{"formula": "Ni4Co4PtFe7Pd4", "sg": "I4mm", "xc": "r²SCAN", "remark": "doubtful: it includes the strain energy of another functional's geometry", "ΔH_mix relative to PdFe2CoNi (P4mm) and PdPt2CoNi (P4mm) [meV atom⁻¹]": -29.10}